Mg2Cd2Se3Te [P3m1] by SevenNet-0 (machine-learned potential) -> shear modulus (Hill average) 13.14 GPa, Young's modulus (Hill average) 35.69 GPa, elastic constant C11 60.00 GPa, elastic constant C12 34.45 GPa, elastic constant C13 30.10 GPa, elastic constant C33 66.30 GPa
ReO3-type MoO3 [Pm-3m, No. 221] by r2SCAN -> shear modulus (Hill average) 122.4 GPa, Young's modulus (Hill average) 311.8 GPa, elastic constant C11 587.2 GPa, elastic constant C12 51.39 GPa, elastic constant C44 67.91 GPa